When an O atom (neighbours Ga at 1.80 Å (which has 4 O), In at 2.06 Å (5 O), Zn at 2.19 Å (5 O)) in low-density amorphous InGaZnO$_4$ (5.24 g/cm³) (defect-free, melt-quenched sample 5, broadened by 1 eV, energy scale aligned to the experimental peak of ZnO) is calculated with r2SCAN with half a core hole (remark: not checked against measurements; a learned potential made the glass), the peak absorption cross section at the oxygen K edge (1st peak out of 3) is 0.92 Mb, the absolute height of the 2nd of 3 peaks in the oxygen K-edge absorption spectrum is 0.98 Mb and the O K-edge absorption cross section at the 3rd of 3 peaks is 0.56 Mb.
We ran HISS on a N interstitial defect in m-ZrO$_2$ (net magnetization 1 μB (q = -2), 0 μB (q = -3)) (remark: one charge is never the lowest (negative U); such values missed their lab check) and found that its vertical luminescence energy for conduction-band electron capture, initial defect charge -2 is 0.74 eV and its vertical photoionisation energy for electron release from charge state -3 is 4.50 eV.
When gaseous Rh(OH) (name: hydroxorhodium) is calculated with G0W0@ωB97X-D3(BJ)//ωB97X-D3(BJ) (remark: not checked against measurements), the E$_B$ of occupied level 1 (numbered from the HOMO, degenerate levels grouped) is 8.2 eV, the E$_B$ of occupied level 2 (numbered from the HOMO, degenerate levels grouped) is 8.5 eV, the E$_B$ of occupied level 3 (numbered from the HOMO, degenerate levels grouped) is 8.6 eV, the E$_B$ of occupied level 4 (numbered from the HOMO, degenerate levels grouped) is 9.1 eV, the E$_B$ of occupied level 5 (numbered from the HOMO, degenerate levels grouped) is 9.4 eV and the E$_B$ of occupied level 6 (numbered from the HOMO, degenerate levels grouped) is 10.4 eV.
We ran DFT-r2SCAN on fluorine substituting for oxygen in amorphous indium gallium zinc oxide (In:Ga:Zn = 3:1:1) (original O-site coordination: 1 Ga + 3 In at 1.87, 2.18, 2.25 and 2.30 Å, respectively) (remark: a learned potential made the glass; not checked against measurements; one site in one model) and found that its Fermi level, counted upwards from the conduction band minimum, at which the ion takes two electrons and parts into a neutral O vacancy and a distant ion (charge +1) is 1.05 eV.